DFT results

When a sheet of Al2Ga2Te2SeS is calculated with HSE06 (remark: doubtful: it includes the strain energy of another functional's geometry), the enthalpy of mixing from the two-dimensional end members Al4Te2SeS and Ga4Te2SeS of the same structure type is -17.38 meV per atom.